DFT results

W2NiAl3 (R-3m), -3% uniaxial strain along [0001]; CHGNet 0.3.0 (machine-learned potential); frequency of the lowest Γ-point optical mode (negative values denote imaginary frequencies) -79.80 cm⁻¹
F6 Hg1 Si1 (R-3); DFT (PBEsol); frequency of the lowest Γ-point optical mode (negative values denote imaginary frequencies) 101.9 cm⁻¹; direction-averaged optical dielectric constant 2.528; directionally averaged long-wavelength refractive index 1.590; optical birefringence (extraordinary minus ordinary) 0.017